Computed values

## δ′-NbN, nitrogen-site arsenic (As_N), on 1 of 18 sublattice sites
vdW-DF3-opt1 results
substitution energy: 5.90 eV

## Se8 Sn3 Te1 (R-3m, rhombohedral), atomically thin sheet, 1-layer
rVV10 results
ionization potential: 5.82 eV